First-principles data

1. Zr₃GaO (Cmcm): DFT-r2SCAN average volume per atom 16.9 Å³/atom
2. boron nitride (Pm3̄n): DFT-r2SCAN formation enthalpy 0.12 eV per atom [experimental value: BN (hexagonal, P63/mmc): formation enthalpy -252.5 kJ/mol (298 K)]
3. stannite-type copper magnesium tin sulfide: an optimally tuned hybrid (PBE-based, with a spin-orbit correction) calculated Eg^dir − Eg (optimally tuned hybrid) 0.00 eV
4. TbInF₄(112̄0) (P3m1): DFT-r2SCAN surface energy γ 0.33 J/m^2